Computed values

Crystal	Space group	Functional	Remark	Calculated band-gap energy [eV]	observed
LiCu3Tc6Te3S8	R-3c	an optimally tuned hybrid with spin-orbit coupling	-	1.43	-
AlBO3	C2/m	DD-RSH-CAM	-	10.62	-
TiMoN2	Pmmn	GGA-PBEsol	-	0.00	-
Ba6Ga2N6HI	Pm	r²SCAN	-	1.38	-
Sc7Zn3B10	Amm2	r²SCAN	-	0.00	-
ZnGe(BO3)2	R-3	DD-r2SCANH with spin-orbit coupling	-	7.71	-
Ca3Mg6SnGeSi3	P4mm	HSE06	-	0.00	-
Al2AsP	P-4m2	r2SCANh	-	2.05	-
ζ-V2O5	C2/m	HSE06	-	2.80	V2O5 (Pmmn): band gap 2.1 eV
KBaTiNbO6	Pmn21	r²SCAN	-	2.68	-
PdGeTe	P213	HSE06	-	0.00	-
DyBi2O4Cl	P4/mmm	HSE06	4f levels left out	2.42	-